DFT results

Within DD-PBE0 + transition-state theory with r2SCAN prefactors, O-site vacancy in amorphous quaternary In–Ga–Zn–O, In:Ga:Zn = 1:3:6 (sample-averaged) (remark: a learned potential made the glass; not checked against measurements) is found to have an activation energy for defect diffusion (charge +2, 100–400 °C) of 1.55 eV.